Formula & Symmetry & System & experiment & Functional & Result \\
\hline
ScZn3AlO6 & #160 & - & - & r2SCAN & lattice constant a 3.216 Å; lattice constant c 41.13 Å; density 4.922 g/cm³; mean distance to the nearest neighbour 1.943 Å \\
α′-Ga2S3 & #9 & +2.4% (001) biaxial strain & unstrained Ga2S3 (γ, F-43m): electronic permittivity = 5.8 (298 K, infrared reflectivity) & r2SCAN & lowest optical phonon at the zone centre (negative if imaginary) 74.43 cm⁻¹; mean electronic relative permittivity 5.321; long-wavelength refractive index (mean over directions) 2.307 \\